First-principles data

PbNdZnTaO6 in F-43m, at p = 5 GPa
functional: GGA-PBE
volume per atom: 12.7 Å³/atom

Hg8S7Se in P3m1
functional: vdW-DF2
volume per atom: 28.3 Å³/atom

W4Se7Te in P3m1, biaxial ε_∥ = -1.5%, (0001) plane
functional: GGA-PBE
electron band mass: 0.45 mₑ

HfZr2TiSi4 in Pm
functional: PET-OMat-S (machine-learned potential)
formation energy from the elements: -0.85 eV per atom